First-principles data

At the HSE06@PBE level, the (110) face of AlSb (aluminum antimonide) (6.6 Å film) shows an electron affinity of 4.61 eV. In experiments on the (110) surface of AlSb (F-43m), the electron affinity is 3.65 eV (single crystal, (110) face, photoelectric threshold minus gap). According to DFT (PBE), NbReSi (space group P31m, #157) has an a of 6.872 angstrom and a c of 3.309 angstrom.